Computed values

Compound	Method	Remark	Result
Pt₃Hf–HfO₂ interface	r²SCAN	a learned potential made the glass; this method failed a lab check: effective work function on HfO₂	EWF 4.51 eV
Ru3Al on amorphous HfO2	r²SCAN	a learned potential made the glass; this method failed a lab check: effective work function on HfO₂	EWF 4.22 eV
CaHf on amorphous ZrO2	r²SCAN	a learned potential made the glass; this method failed a lab check: effective work function on HfO₂	EWF 3.53 eV
Sr₃Au–Al₂O₃ interface	r²SCAN	a learned potential made the glass; this method failed a lab check: effective work function on HfO₂	EWF 3.29 eV
Ni₃Al–HfO₂ interface	r²SCAN	a learned potential made the glass; this method failed a lab check: effective work function on HfO₂	EWF 4.02 eV
Os–HfO₂ interface	r²SCAN	a learned potential made the glass; this method failed a lab check: effective work function on HfO₂	EWF 4.40 eV
NbTa–HfSiO₄ interface	r²SCAN	a learned potential made the glass; this method failed a lab check: effective work function on HfO₂	EWF 4.13 eV
Hf₃Pt–HfO₂ interface	r²SCAN	a learned potential made the glass; this method failed a lab check: effective work function on HfO₂	EWF 3.40 eV
Ba₃Be–HfO₂ interface	r²SCAN	a learned potential made the glass; this method failed a lab check: effective work function on HfO₂	EWF 3.32 eV
Os–SiO₂ interface	r²SCAN	a learned potential made the glass	EWF 4.63 eV; metal work function after separation from the dielectric 4.88 eV; W_sep (unrelaxed) 0.845 J m⁻²
Sb₃Ba–SiO₂ interface	r²SCAN	a learned potential made the glass	EWF 3.21 eV; metal work function after separation from the dielectric 2.28 eV; W_sep (unrelaxed) 0.804 J m⁻²
AlBa–SiO₂ interface	r²SCAN	a learned potential made the glass	EWF 2.73 eV; metal work function after separation from the dielectric 2.26 eV; W_sep (unrelaxed) 2.21 J m⁻²
Ca₃Pt–HfO₂ interface	r²SCAN	a learned potential made the glass; this method failed a lab check: effective work function on HfO₂	EWF 3.30 eV
Y₃Au–Al₂O₃ interface	r²SCAN	a learned potential made the glass; this method failed a lab check: effective work function on HfO₂	EWF 3.34 eV
CoZr on amorphous SiO2	r²SCAN	a learned potential made the glass	EWF 3.42 eV; metal work function after separation from the dielectric 3.18 eV; W_sep (unrelaxed) 2.06 J m⁻²
TaY–HfO₂ interface	r²SCAN	a learned potential made the glass; this method failed a lab check: effective work function on HfO₂	EWF 3.31 eV